{"compound": "amorphous SiO2 with 4.1 OH per nm²", "system": "band of the O-H stretch of hydrogen-bonded OH bonded to Si (the lower in wavenumber of 2 such; one mode per cell) at the reacting site before the step O-H* + O-Si(nPr)Cl2* → (O)2Si(nPr)Cl* + HCl (earlier: Si(nPr)Cl3 binds at O-H and loses Cl as HCl), 1.5 nm² cell", "method": "PBEsol", "remark": "one small patch, and a learned potential made the glass", "mean internuclear distance r of the bonds taking part in the stretch [Å]": 0.998}